Simulation summary

| Formula | Space group | Theory | Calculated smallest direct gap [eV] |
|---|---|---|---|
| Ge7Si5 | Pm | SCAN | 0.705 |